Calculated properties

[hybrid DFT (HSE06)] LaOsAl4 in Pmma, +2.4% biaxial strain in the (010) plane, other dimensions held: density of electronic states g(E) within roughly 0.4 eV on either side of the Fermi level = 0.317 states/eV per atom
[optPBE-vdW] β-molybdenum(IV) telluride, +3.38% shear deformation between [001] and [010]: density of electronic states g(E) within roughly 0.4 eV on either side of the Fermi level = 0.366 states/eV per atom
[DFT (r2SCAN)] Ba5Ga6 in P-6m2, No. 187: density of electronic states g(E) within roughly 0.4 eV on either side of the Fermi level = 0.569 states/eV per atom, Hill-averaged shear modulus G_H = 19.13 GPa, Young's modulus E in the Hill approximation = 47.39 GPa, C11 = 57.59 GPa, C12 = 10.40 GPa, C13 = 20.24 GPa
[mTASK] manganese diboride in P6/mmm, No. 191, under uniaxial strain of +2.4% in the [0001] direction, other dimensions fixed: density of electronic states g(E) within roughly 0.4 eV on either side of the Fermi level = 0.090 states/eV per atom, highest spin magnetic moment among all atomic sites = 3.390 Bohr magnetons [experiment: unstrained MnB2 (P6/mmm): ordered moment = 2.6 μB (for Mn, 77 K)]
[rev-vdW-DF2] ReS4W in P-3m1, No. 164: density of electronic states g(E) within roughly 0.4 eV on either side of the Fermi level = 0.528 states/eV per atom
[DFT (r2SCAN)] Ge6HfNi6 in P6/mmm, No. 191: density of electronic states g(E) within roughly 0.4 eV on either side of the Fermi level = 0.550 states/eV per atom
[SOGGA] TaNb3W2Mo6 in Immm, at 3 GPa: density of electronic states g(E) within roughly 0.4 eV on either side of the Fermi level = 0.515 states/eV per atom
[SCAN+rVV10] TaAlRu in Pmma: density of electronic states g(E) within roughly 0.4 eV on either side of the Fermi level = 0.579 states/eV per atom
[DFT (PBEsol)] As3Ga7N2Sb2 in R3m, No. 160, at p = 1 GPa: density of electronic states g(E) within roughly 0.4 eV on either side of the Fermi level = 0.160 states/eV per atom
[hybrid DFT (HSE06)] CoFe2Ge8Ni in Immm, No. 71, (010) biaxial strain, ε_∥ = +1.6%, ε_⊥ = 0: density of electronic states g(E) within roughly 0.4 eV on either side of the Fermi level = 0.219 states/eV per atom, degree of spin polarisation around E_F = -4.42 %, highest spin magnetic moment among all atomic sites = 1.724 Bohr magnetons
[DFT (PBEsol)] Au8BiIn2 in P-1, No. 2, (100) in-plane biaxial strain of +1.6%: density of electronic states g(E) within roughly 0.4 eV on either side of the Fermi level = 0.326 states/eV per atom, elastic strain energy = 2.921 meV per atom, mean biaxial stress (tension positive) = 1.516 GPa
[DFT (r2SCAN)] Ni6CoSi7 in P4/mmm: density of electronic states g(E) within roughly 0.4 eV on either side of the Fermi level = 0.347 states/eV per atom